At the transition-state theory on HSE06-D3(BJ)//r²SCAN+rVV10 level, the reaction N-H* + LaCp3 → N-La(C5H5)2* + CpH (first ligand exchange) on NH2/NH-terminated β-Si3N4(0001) (6.0 and 6.0 nm⁻², respectively) (A_cell = 1.50 nm²) (remark: r2SCAN+rVV10 missed its lab check on barriers; the products lie above the transition state) shows a log10 of the first-order rate constant in s⁻¹ for barrier crossing from the adsorbed state at 100 °C of -6.3, a log10 of the first-order rate constant in s⁻¹ for barrier crossing from the adsorbed state at 200 °C of -2.0, a log10 of the first-order rate constant in s⁻¹ for barrier crossing from the adsorbed state at 300 °C of 0.7 and a log10 of the first-order rate constant in s⁻¹ for barrier crossing from the adsorbed state at 400 °C of 2.7.

According to hybrid DFT (HSE06), O vacancy with added F near the amorphous HfO2/amorphous Al2O3 interface (a-HfO2 side of interface 1, d = 0.9 Å) (remark: one site in one model; not checked against measurements) has a fluorine binding energy with respect to interstitial F 5.2 Å into amorphous HfO2 (positive = bound), Fermi level at the conduction-band minimum of amorphous HfO2 of -2.16 eV.

At the LAK on r²SCAN geometries level, an In atom (bonded to 5 O; 3.08 Å from the defect) at an O vacancy holding one H (charge +1; as H on metal; the missing O was bonded to 3 In; nearest metals In at 2.1 Å, In at 2.3 Å, In at 2.5 Å, In at 3.1 Å and In at 3.2 Å) in In-Ga-Zn oxide (amorphous, 4:1:1 metal atomic ratio) (remark: such values missed their lab check, which had only other elements; a learned potential made the glass) shows a ¹¹⁵In quadrupolar coupling constant C_Q of 324 MHz.

At the RPBE level, θ-CuAl2(001) (Al-terminated)/α-quartz SiO2(0001) (O-terminated) CSL interface with Co in place of Cu (one solute atom per 1.08 nm², with SiO2 strained 3.5% and -0.4% to fit a 3:5 surface-cell match at 15° rotation) (remark: not checked against measurements; an idealized interface, with no sites tried inside the SiO2; the partner has distorted) shows an energy of the solute at its most stable segregation site minus that on a substitutional site in bulk CuAl2 of -0.43 eV.

According to PBEsol (partly with r²SCAN force constants) + T-matrix, the point defect C_{i} in wurtzite AlN (in the q = -2 charge state) (remark: not checked against measurements; the defect's scattering is probably a little low; a charged defect's resonance can depend on the cell's size; from a small supercell, whose images affect the defect strongly) has a lowest resonance frequency in phonon scattering from the phase shifts, including broad resonances of 5.5 THz.

According to DD-RSH-CAM, the point defect Co_{Hf} in HfZrO4 (space group P-1, no. 2) (ordered alloy) has a shortest Co–O separation, defect charge -2 of 2.06 Å and a displacement of Co from the lattice site in charge state -2 of 0.09 Å.

According to HISS, the point defect Ag_{Si} in beta-SiC (total spin moment of 3 μB in the 0 charge state and 2 μB in the -1 charge state) (remark: the spin is unsure) has a mass-weighted lattice relaxation ΔQ between the 0 and -1 charge states of 0.76 amu^½ Å and a maximum displacement of any atom between the q = 0 and q = -1 geometries of 0.05 Å.

At the r²SCAN ΔSCF on r²SCAN+rVV10 geometries level, a surface O atom (bonded to H and Sn, and to Sn of the adsorbate; donating an H bond to O; 0.1 Å above the adsorbate-free surface's top heavy atom) beside the adsorbed product of the step (O)2Sn(NMe2)2* + H2O → (O)2Sn(NMe2)(OH)* + HNMe2 (earlier: Sn(NMe2)4 binds at O-H and loses NMe2 as HNMe2, then the grafted group loses NMe2 as HNMe2 to another O-H) on hydroxylated rutile-phase SnO2(110) with 4.7 on-top OH and 4.7 bridging OH per square nanometre (coverage = 0.78/nm2) (remark: its lab check passed, but had no case like this; one NMe2 had taken a further hydrogen beforehand, which the equation doesn't show; the product may have lower forms) shows a binding energy Eb of the oxygen 1s level with respect to the vacuum level of the surface without adsorbates (calibrated to one measured line) of 537.14 eV, an O 1s core-level shift with respect to the substrate line of 1.14 eV, an initial-state O 1s chemical shift referenced to the substrate signal of 0.62 eV and a final-state relaxation term in BE(O 1s) − BE(substrate O 1s) of 0.52 eV.

According to r²SCAN+rVV10, the band of the symmetric Si-C stretch of CH3 bonded to Si (mixed with the symmetric Si-O stretch of O bonded to two Si; one mode per cell) at the reacting site before the step O-SiMe3* + ZnEt2 → O-ZnEt* + SiMe3Et (earlier: SiMe3(NMe2) binds at O-H and loses NMe2 as HNMe2) on α-cristobalite SiO2(101) with a single-silanol density of 4.9 nm⁻² (1.6 nm² per periodic cell) has a mean bond distance of the stretching bonds of 1.860 Å and a Cartesian IFC between the bonded atoms in the bond direction of 15.3 eV/Å².

According to rev-vdW-DF2//r²SCAN+rVV10, the reaction O-Zr(NMe2)3* + H2O → O-Zr(NMe2)2(OH)* + HNMe2 (co-reactant's ligand exchange; following O-H* + Zr(NMe2)4 → O-Zr(NMe2)3* + HNMe2; the grafted Zr is bonded to one O and two OH of the surface) on (0001) surface of α-Al2O3, hydroxylated with 15.3 bridging OH per nm² (A_cell = 1.37 nm²) (remark: not checked against measurements) has a reactant adsorption energy (negative if bound) of -0.67 eV, a final-state energy with the by-product desorbed, referenced to the isolated reactants of -0.47 eV, an energy of reaction ΔEr at the most favourable site studied (reactants and products both separated) of -0.79 eV, a ΔE (separated reactants → adsorbed products, before desorption) of -0.73 eV and a desorption energy of the gas-phase product of 0.27 eV.

At the harmonic transition-state theory on r²SCAN+rVV10//rev-vdW-DF2 level, the reaction SiH2Cl2* → SiH2Cl* + Cl* on Si-terminated tetragonal WSi2(112) precovered with 14.5 Si per nm² (1.24 nm² cell) (remark: the same calculation in rev-vdW-DF2 missed its lab check on clean surfaces' barriers; the surface itself rearranges; the layer rearranges into a lower form than its reference; the search may have missed a lower arrangement of the layer) shows a log10 kb (s⁻¹ per site, unit coverages) at 300 °C of -4.1 and a log10 of the reactive sticking probability at 300 °C of -3.7.

At the DFT (r2SCAN) level, the 13 O atoms (those within 4 Å of the defect) at interstitial H (charge -1; as H on metal; nearest metals In at 1.8 Å, Zn at 2.7 Å, In at 2.8 Å, Zn at 2.9 Å and Zn at 2.9 Å) in amorphous In-Zn oxide (In:Zn = 1:5) (remark: not checked against measurements; a learned potential made the glass; usually not the lowest form at this charge; includes a lasting rearrangement of the glass; without the cell's charged background, about 0.2 eV higher per unit of positive charge) shows a mean initial-state ΔEB(O 1s) relative to the same atoms with no defect of -0.04 eV.

At the hybrid DFT (HSE06) level, v_{B}–Be_{B} in BN (space group F-43m, no. 216) (ground-state configuration in each charge state) (remark: the pair may not be bound; not checked against measurements) shows a ΔE_form at ε_vol = -1.5% (hydrostatic), q = -1, EF at VBM of 150 meV, a ΔE_form at ε_vol = +1.5% (hydrostatic), q = -1, EF at VBM of -161 meV, a formation energy relative to the unstrained crystal at -2% biaxial strain in the (001) plane, most stable orientation, defect charge -1, Fermi energy at the valence band edge of 104 meV, a formation energy relative to the unstrained crystal at +2% biaxial strain in the (001) plane, most stable orientation, defect charge -1, Fermi energy at the valence band edge of -592 meV, a formation enthalpy change of the defect in charge state -1 with uniaxial loading along [110] to -1% strain, preferred orientation, Fermi energy at the valence-band edge of -8 meV and a formation enthalpy change of the defect in charge state -1 with uniaxial loading along [110] to +1% strain, preferred orientation, Fermi energy at the valence-band edge of -144 meV.

At the HSE06 on r²SCAN geometries level, an In atom (bonded to 5 O; 3.79 Å from the defect) at an O vacancy holding one H (charge -1; as H on metal; the missing O was bonded to 1 In and 2 Zn; nearest metals Zn at 1.7 Å, Zn at 1.9 Å, In at 2.1 Å, Zn at 3.3 Å and Zn at 3.5 Å) in non-crystalline In-Zn oxide of metal composition In:Zn = 1:1 (remark: such values missed their lab check, which had only other elements; a learned potential made the glass; it may ionize in a larger cell; metals trap two of the electrons, and in HSE06 such forms are almost never as stable as charge +1) shows a ¹¹⁵In quadrupolar coupling constant C_Q of -157 MHz.

According to HSE06-D3(BJ)//r²SCAN+rVV10, the etch step (*Ge)2(*GeH)Si(OH) + HF(g) + H2O(g) → (*Ge)(*GeH)SiF(OH) + *GeH + H2O(g) (HF breaking the Si-Ge back bond, with H2O as the proton's relay) on (OH + H)/Si0.5Ge0.5(100) (one Si–OH and one Ge–H per dimer, alternate sides of the row) (central Si with r(Si–O) = 1.66 Å and r(Si–Ge) = 2.39, 2.39, 2.46 Å before reaction, scissile bond 2.39 Å, A_cell = 1.22 nm²) (remark: not checked against measurements; a better way to the gas may need less; one random arrangement of the alloy) has a desorption energy of the gas-phase product of 0.56 eV.

According to HSE06 ΔSCF on r²SCAN+rVV10 geometries, an F atom (in C5H2F6O2; bonded to C; one of 6 alike) of reacted hexafluoroacetylacetone (enol) (inserted into a surface Si-Si bond) on Si(100)-(2×1), with one OH and one H on each dimer, and every OH on the same side of the row (coverage 0.85 per nm²) (remark: not checked against measurements; the surface is metastable, as it has a lower form; other products may be lower) has a core-level F 1s binding-energy shift relative to F bonded to C in gaseous Hhfac, a mean over 6 such atoms of -2.30 eV.

At the LAK with a full core hole on r²SCAN geometries level, an O atom (neighbours Zn at 1.85 Å (which has 3 O), Ga at 1.85 Å (4 O), Zn at 2.00 Å (4 O), Zn at 2.40 Å (4 O); 3.93 Å from the defect) at an O vacancy (charge +2; the missing O was bonded to 1 In and 3 Zn; nearest metals Zn at 2.2 Å, In at 2.3 Å, Zn at 2.3 Å, Zn at 2.9 Å and Zn at 3.7 Å) in In-Ga-Zn oxide (amorphous, 5:1:6 metal atomic ratio) (remark: such values missed their lab check; a learned potential made the glass; includes a lasting rearrangement of the glass) shows an O K-edge NEXAFS onset shift referenced to the same atom without the defect of 0.20 eV and an O K-edge XAS spectral centroid relative to that of the same atom in the absence of the defect of -0.21 eV.

According to DFT (r2SCAN), Au at the bcc Mo Σ3(110) twist grain boundary (most favorable segregation site, 1 solute per 0.84 nm²) has a d_min(Au-Mo) at the Au solute of 2.72 Å, a net atomic charge of the Au solute (Bader) of -1.15 e and a site volume of the Au solute from Voronoi tessellation of 16.4 Å^3.

At the r²SCAN+rVV10 level, an isolated Ru adatom at a close-packed step edge of Ni(100) (remark: this method missed its lab check on metal adatoms; the adatom is metastable, as it's lower once it enters or rearranges the surface) shows an energy change on adsorbing a free atom at the step's foot (negative if bound) of -5.705 eV.

According to harmonic transition-state theory on optB88-vdW//rev-vdW-DF2, the surface reaction Si2H6* → SiH3SiH2* + H* on CoSi (100), Co/Si-terminated, carrying 1.9 Cp per nm² beforehand (slab cell with a surface area of 1.56 nm²) (remark: the same calculation in rev-vdW-DF2 missed its lab check on clean surfaces' barriers) has a log10 kb (s⁻¹ per site, unit coverages) at 300 °C of 8.1 and a log10 of the reactive sticking probability at 300 °C, assuming no blocking by the layer of 0.0.

At the BEEF-vdW on rev-vdW-DF2 geometries level, an ordered monolayer of the amine C18H39N (R-NH2 → RNH2*, R = octadecyl) on (111) face of bare aluminum (remark: this kind of calculation missed its lab check) shows a SAM packing density with the lowest energy per adsorbate (3.63 vs 4.15 vs 4.84) of 3.63 molecules/nm².

At the rev-vdW-DF2 level, Ru(C2H5)Cp(CO)2 adsorbed on Ru(0001) precovered with 10.1 O per nm² (slab cell with a surface area of 1.59 nm²) shows a shortest interfacial O–Ru bond, adsorbate O to surface Ru of 2.14 Å.

According to DFT (r2SCAN), the point defect Ir_{In} in bixbyite In2O3 (space group Ia-3, no. 206) (In site type: 6 × O at mean 2.18 Å, spin polarization 2 μB at q = +2 and 1 μB at q = +1) (remark: such values missed their lab check) has a structural relaxation energy of the q = +2 state from the atomic positions of the q = +1 state of 0.58 eV, a dimensionless Huang–Rhys coupling constant S for the defect relaxing in charge state +2 from its charge +1 geometry of 12, an effective phonon energy ħΩ in charge state +2, along the +2/+1 configuration coordinate of 39 meV, a structural relaxation energy of the q = +1 state from the atomic positions of the q = +2 state of 0.66 eV, a dimensionless Huang–Rhys coupling constant S for the defect relaxing in charge state +1 from its charge +2 geometry of 14 and an effective phonon energy ħΩ in charge state +1, along the +2/+1 configuration coordinate of 41 meV.

At the HISS level, gallium on the silicon site near the interface of Si3N4 on polar-face Al0.25Ga0.75N (5.6 Å into amorphous Si3N4 from interface 1 (metal-polar Al0.25Ga0.75N(0001)/Si3N4), site bonded to 4 N) (remark: one site in one model; includes a wider rearrangement of the stack; involves a charge at which the stack's own anions bond to each other; the same calculation in HSE06 missed its lab check) shows a trap energy ET − EV for the +1/0 transition, with respect to the Al0.25Ga0.75N valence band of 1.46 eV.

At the RPBE ΔSCF on r²SCAN+rVV10 geometries level, an Al atom (in AlCl2; bonded to 2 Cl, and to 3 Cu of the surface) of the adsorbed product of the step AlCl3 → AlCl2* + Cl* on clean (111) surface of copper (coverage = 1.14/nm2) (remark: not checked against measurements; the product may have lower forms) shows a XPS chemical shift of Al 2p3/2 vs. Al bonded to 3 Cl in AlCl3(g) (adsorbate-free surface work function added) of -4.23 eV.

At the HSE06 on r²SCAN geometries level, an O atom (bonded to 3 In, 1 Ga and 1 Zn; 2.83 Å from the defect) at an O vacancy (charge +2; the missing O was bonded to 1 In, 1 Ga and 1 Zn; nearest metals In at 2.2 Å, Ga at 2.5 Å, Zn at 2.7 Å, Zn at 2.7 Å and In at 3.5 Å) in In-Ga-Zn oxide (amorphous, 3:2:1 metal atomic ratio) (remark: such values missed their lab check; a learned potential made the glass) shows a C_Q(¹⁷O) of -4.25 MHz.

According to r²SCAN+rVV10, a bromine atom occupying an arsenic lattice site in In3AlAs4 (space group P-43m) (ordered alloy) has a Bader charge on Br for defect charge state q = +2 of -0.70 e.

At the harmonic transition-state theory on rev-vdW-DF2 level, the dissociation of adsorbed IrCl3 into adsorbed IrCl2 and adsorbed Cl on the Si-terminated (011) surface of IrSi (b < a < c setting) precovered with 8.3 I per nm² (slab cell with a surface area of 1.57 nm²) (remark: this method missed its lab check on clean surfaces' barriers; the layer rearranges into a higher form than its reference, and a lower one may exist; it may split as it lands; only an estimate, as no saddle converged; may be too fast, as any rise to the separated fragments isn't counted) shows a log10 of the forward rate constant in s⁻¹ at 200 °C of 10.3, a log10 of the forward rate constant in s⁻¹ at 300 °C of 10.7 and a log10 of the forward rate constant in s⁻¹ at 400 °C of 10.9.

At the r²SCAN with half a core hole level, an O atom (neighbours Ga at 1.81 Å (which has 4 O), Ga at 1.86 Å (4 O), Ga at 1.93 Å (5 O)) in amorphous In-Ga oxide (In:Ga = 1:5) (defect-free, quenched sample 5, 1 eV broadening, energy scale calibrated to ZnO's measured peak) (remark: such values missed their lab check; a learned potential made the glass) shows a X-ray absorption onset E_onset at the O K edge (0.25 Mb criterion) of 533.31 eV, an O K-edge XAS centroid (528–548 eV) of 539.72 eV, an energy of the 1st of 3 peaks in the oxygen K-edge X-ray absorption spectrum of 535.5 eV, an O K-edge XAS peak position (peak 2 of 3) of 538.2 eV and an O K-edge absorption peak energy (3rd of 3 peaks) of 544.4 eV.

According to r²SCAN+rVV10, the reaction Si-Si + H2S → Si-SH + H-Si of one molecule with one Si-Si bond in hydrogenated amorphous silicon (a-Si:H) containing 10% hydrogen (H12Si108 supercell) (3 typical bonds, averaged) (remark: barely checked against measurements; a learned potential made the glass; some cells of the glass have a lower form; probably about 0.2 eV too low, to judge by coupled cluster on molecules; many such bonds gave no path; at some sites the attacked bond doesn't fully break) has a relative TS energy ΔETS (w.r.t. the gas-phase reactant and guest-free glass) of 2.04 eV.

At the r²SCAN+rVV10 level, the reaction Ga(C2H5)3(g) → Ga(C2H5)2* + C2H5* (dissociative adsorption; Ga(C2H5)2 goes to the Sb atom and C2H5 to the Al atom) at two bonded surface atoms (bare Al and bare Sb) on clean (110) surface of AlSb (in-plane supercell area 1.61 nm²) shows a zero-point energy correction to the activation energy from the adsorbed state of -0.02 eV, a zero-point correction to ETS, with the separated reactants as the zero of energy of 0.02 eV, a ZPE correction to the adsorption energy of the unreacted adsorbed state of 0.04 eV and a zero-point energy correction to the reaction energy from the separated reactants to the product of 0.00 eV.

At the r²SCAN on r²SCAN+rVV10 geometries level, the reaction As-Se + HCl → As-Cl + H-Se of one molecule with one As-Se bond in a-As2Se3 (local geometry of one site picked for low-energy transition and final states: 2.43 Å bond from the attacked As (3 Se ligands) to the leaving Se (bound to 2 As, 88° apart)) (remark: the same calculation in r2SCAN+rVV10 missed its lab check on reaction energies; a learned potential made the glass) shows a net reaction energy E_rxn (reference: molecule in vacuum and empty glass matrix, negative values favorable) of 0.03 eV.